DFT results

| compound | space group | system | theory | remark | Ca 2p BE shift vs. pristine crystal [eV] |
|---|---|---|---|---|---|
| CaF2 | Fm-3m | O on F's site next to O on F's site, charge 0, atom: Ca with 2 O at 2.25 to 2.26 Å and 6 F at 2.30 to 2.38 Å, 2.3 Å from the defect | HSE06 ΔSCF on r2SCAN geometries | such values missed their lab check, which had only other elements | -0.97 |